First-principles data

1. InGaZnO4 (amorphous, quench rate = 270 K/ps), O atom (bonded to 1 In and 2 Ga; 3.48 Å from the defect) at an O vacancy (charge +2; the missing O was bonded to 3 In; nearest metals In at 2.3 Å, In at 2.5 Å, In at 2.7 Å, In at 3.2 Å and Ga at 3.5 Å): DFT-r2SCAN (remark: such values missed their lab check; a learned potential made the glass) quadrupole coupling C_Q of ¹⁷O 5.03 MHz, field-gradient asymmetry η 0.74
2. SiOCH model surface of methylated a-SiO2 (2.8 Si-CH3/nm², 1.4 OH/nm²), reaction WF6 → WF5* + F* (opening one of the surface's Si-O bonds), surface cell area 1.45 nm²: ωB97M-V//r2SCAN+rVV10 (remark: not checked against measurements; one patch of a glass that a learned potential made; the slab may have a lower form) reaction energy (from the separated reactants to the adsorbed products) 0.12 eV